Simulation summary

Within transition-state theory on rev-vdW-DF2//r2SCAN+rVV10, the reaction Ti(NMe2)4 → C8H23N4Ti* + H* (by C-H scission; Ti(NMe2)4 = tetrakis(dimethylamido)titanium) at a full inhibitor layer of (dimethylamino)trimethylsilane (bound by SiMe3(NMe2) → SiC5H14N* + ½ H2; 1.9 per nm²), less one molecule per cell, on bare Ru(0001) (1.57 nm² cell, gas at 10 Pa) (remark: not checked against measurements; an unconfirmed saddle; the inhibitors move aside, over an unknown barrier; with estimated vibrations) is found to have a log10(r_net / s⁻¹) per site at 150 °C, competing reactions neglected of 4.2, a log10(r_net / s⁻¹) per site at 250 °C, competing reactions neglected of 4.2 and a log10(r_net / s⁻¹) per site at 350 °C, competing reactions neglected of 4.1.
An O atom (neighbours Ga at 1.86 Å (which has 4 O), Ga at 1.89 Å (4 O), Ga at 1.93 Å (4 O); 1.45 Å from the defect) at an O vacancy (charge +1; the missing O was bonded to 3 Ga; nearest metals Ga at 1.7 Å, Ga at 1.8 Å, Ga at 2.1 Å, Ga at 3.1 Å and Ga at 3.1 Å) in amorphous Ga₂O₃ was studied in r²SCAN (remark: not checked against measurements; a learned potential made the glass; this form is never the stable one in HSE06), where its one-third of the trace of the ¹⁷O hyperfine tensor equals -152 MHz, its principal value of A(¹⁷O) with the smallest magnitude equals -138 MHz, its intermediate-magnitude ¹⁷O A-tensor principal component equals -139 MHz and its largest-magnitude principal component of the oxygen-17 hyperfine interaction equals -178 MHz.